gas-phase protolysis Sc(Me-amd)Cp2 + HI → Sc(Me-amd)CpI + CpH, Me-amd: N,N'-dimethylacetamidinate
functional: ωB97M-V//ωB97X-D3(BJ)
κ_Eckart (highest TS, 100 °C): 1.7
κ_Eckart (highest TS, 200 °C): 1.4
κ_Eckart (highest TS, 300 °C): 1.2
κ_Eckart (highest TS, 400 °C): 1.2

homogeneous gas-phase protolytic reaction between Zr(CH3O)2Cl2 and CH3OH producing Zr(CH3O)3Cl and HCl
functional: ωB97M-V//ωB97X-D3(BJ)
κ_Eckart (highest TS, 100 °C): 1
κ_Eckart (highest TS, 200 °C): 1
κ_Eckart (highest TS, 300 °C): 1
κ_Eckart (highest TS, 400 °C): 1

the gas-phase silylation Ni(Me-amd)2 + Si2H6 → Ni(Me-amd)(SiH3) + SiH3N(C(CH3)(NCH3))(CH3), Me-amd: N,N'-dimethylacetamidinate
functional: ωB97M-V//ωB97X-D3(BJ)
Eckart tunneling coefficient at the highest-lying TS of the triplet channel at 100 °C: 1
Eckart tunneling coefficient at the highest-lying TS of the triplet channel at 200 °C: 1
Eckart tunneling coefficient at the highest-lying TS of the triplet channel at 300 °C: 1
Eckart tunneling coefficient at the highest-lying TS of the triplet channel at 400 °C: 1

homogeneous gas-phase protolytic reaction between W(OH)3Cl3 and H2O producing W(OH)4Cl2 and HCl
functional: ωB97M-V//ωB97X-D3(BJ)
κ_Eckart (highest TS, 100 °C): 1.2
κ_Eckart (highest TS, 200 °C): 1.1
κ_Eckart (highest TS, 300 °C): 1.1
κ_Eckart (highest TS, 400 °C): 1.1

the gas-phase abstraction ScBr3 + CH3 → ScBr2 + CH3Br
functional: ωB97M-V//ωB97X-D3(BJ)
κ_Eckart (highest TS, 100 °C): 1
κ_Eckart (highest TS, 200 °C): 1
κ_Eckart (highest TS, 300 °C): 1
κ_Eckart (highest TS, 400 °C): 1

metathesis reaction GeH4 + AlI3 → GeH3I + AlHI2 in the gas phase
functional: ωB97M-V//ωB97X-D3(BJ)
κ_Eckart (highest TS, 100 °C): 1
κ_Eckart (highest TS, 200 °C): 1
κ_Eckart (highest TS, 300 °C): 1
κ_Eckart (highest TS, 400 °C): 1